First-principles data

With HSE06 ΔSCF on r2SCAN geometries, we obtain for amorphous gallium-zinc oxide (1:1 Ga:Zn) (no defects introduced) (remark: such values missed their lab check; a learned potential made the glass) a change in the mean binding-energy difference O 1s minus Ga 2p relative to crystalline β-Ga₂O₃, mean over 8 quenched samples of -0.13 eV, a change in the mean binding-energy difference O 1s minus Ga 2p relative to crystalline β-Ga₂O₃, lowest of 8 quenched samples of -0.24 eV, a ΔΔE_B(O 1s − Ga 2p), atom-averaged, relative to crystalline β-Ga₂O₃, highest of 8 quenched samples of -0.01 eV, a run-to-run scatter (1σ, 8 melt-quench runs) of the change in average ΔE_B(O 1s − Ga 2p) of 0.07 eV, a sample-averaged shift (8 quenched samples) in the mean O 1s minus Zn 2p binding-energy difference, referenced to crystalline ZnO of -0.15 eV and a lowest value over 8 quenched samples of the change in the mean O 1s less Zn 2p binding-energy difference relative to crystalline ZnO of -0.27 eV.